Simulation summary

Formula & Symmetry & Functional & Result \\
\hline
sodium nickel zirconium sulfide (Na$_{2}$Ni$_{2}$ZrS$_{4}$) & P-1, no. 2 & r2SCAN & hole effective mass at 19° from the b axis 0.30 m_e; hole mass 4° off the a-axis 3.5 m_e \\
Pd6GaGe & P4/mmm & r2SCAN & ε$_{2}$ at 3 eV excluding the intraband (Drude) term 16; ε$_{2}$ at 5 eV excluding the intraband (Drude) term 5.2 \\
Ba$_{5}$Zn intermetallic & P4/mmm, no. 123 & r2SCAN & average QTAIM atomic volume of Ba 56.9 Å^3; average QTAIM atomic volume of Zn 46.4 Å^3 \\
Sr$_{2}$Mg$_{5}$Ga$_{3}$ intermetallic & P-4m2, no. 115 & r2SCAN & ε$_{2}$ at 0.5 eV excluding the intraband (Drude) term 36; ε$_{2}$ at 0.75 eV excluding the intraband (Drude) term 26; ε$_{2}$ at 1 eV excluding the intraband (Drude) term 25; ε$_{2}$ at 1.25 eV excluding the intraband (Drude) term 16; ε$_{2}$ at 1.5 eV excluding the intraband (Drude) term 26; ε$_{2}$ at 2 eV excluding the intraband (Drude) term 23 \\
SrAu$_{2}$Bi$_{2}$ intermetallic & I4/mmm, no. 139 & r²SCAN+rVV10 & absolute value of the nuclear quadrupole coupling constant of bismuth 396 MHz; highest NQR transition frequency for Bi 66.0 MHz \\
HfCuZnSn intermetallic & Pmmm, no. 47 & r2SCAN & color coordinate L* 77; CIE a* -2; CIE b* 0.00; CIELAB chroma 2 \\
Mg$_{3}$Au$_{5}$ intermetallic & P4/mmm, no. 123 & r2SCAN & Fermi-level DOS including spin-orbit effects 0.28 per eV per atom \\
Cu$_{2}$Ge(PO$_{4}$)$_{2}$(OH)$_{2}$·4H$_{2}$O & P2$_{1}$/c, no. 14 & r2SCAN & pressure derivative of the band gap -54.8 meV/GPa; calculated band-gap deformation potential dE_g/d ln V 1.84 eV; calculated hydrostatic deformation potential of the lowest direct gap (dE/d ln V) 1.87 eV; relative change in magnetic moment per unit volumetric strain, (dM/M)/(dV/V) 0.04; bulk modulus 33.6 GPa \\